Computed values

| formula | symmetry | system | functional | average volume per atom [Å^3/atom] |
|---|---|---|---|---|
| trigonal Au1 Co2 Cu2 In1 | P3m1, no. 156 | at 4 GPa | MACE-MPA-0 (machine-learned potential) | 13.8 |
| rhombohedral B2 In1 O6 Sr1 | R-3, no. 148 | - | r²SCAN-L | 12.6 |